First-principles data

PBE predicts that AlGaTi2 (space group P4/mmm) has an average volume per atom of 16.0 Å³ per atom.
PBEsol predicts that WHfN2 (space group P-6m2) has a lowest q = 0 optical phonon frequency ν_opt (minus sign if imaginary) of 98.01 cm-1.
PET-OMat-S (machine-learned potential) predicts that ZrRb4Se4 (space group P-43m) (-1% biaxial strain in the (110) plane) has an energy relative to the unstrained structure of 0.603 meV atom⁻¹ and a half-trace of the in-plane stress tensor (compression negative) of -0.250 GPa.
PBE predicts that Sn2NiCu5 (space group Pmm2) has an a of 4.338 Å, a lattice parameter b of 5.412 Å, a c of 4.862 Å, a ρ of 8.930 g/cm^3 and a mean NN distance of 2.628 Å.
r2SCAN predicts that Li8GeO6 (space group P6_3cm) has a direction-averaged hole mass mh (harmonic mean) of 2.362 m_e.
PBEsol gives Sc2Ga5InN8 (space group P-42m) a C33 of 228.7 GPa, a C44 of 90.96 GPa, a Voigt-Reuss-Hill Poisson ratio ν_VRH of 0.322, a speed of sound (longitudinal, polycrystalline) of 6.822 km s⁻¹, a S-wave velocity of the polycrystalline material of 3.493 km s⁻¹ and a Debye temperature from elastic constants of 501.5 K.
PBE predicts that Al3Co (space group P4/mmm) has an a of 2.754 Å, a c of 7.480 Å, a ρ of 4.094 g/cm^3, a mean NN distance of 2.545 Å, a distance from cobalt to the closest atom in its first coordination shell of 2.476 Å and a longest Co–X distance (X = first-shell neighbor) of 2.754 Å.
PBEsol predicts that SnSiSe4 (space group C2) (-3% biaxial strain in the (010) plane) has a longest Si–X distance (X = first-shell neighbor) of 2.298 Å and a lattice strain Δd/d0 of the (010) planes of 2.205 %.